K₂TaNbO₆ in Cm, no. 8 (uniaxial strain ε = -1% along [001]) was studied in r²SCAN, where its static dielectric constant equals 87. Experiment gives KTa0.50Nb0.50O3 (alloy) a static permittivity of 290 (at 12.5 GHz, 350 nm film on R-plane sapphire, resonant cavity).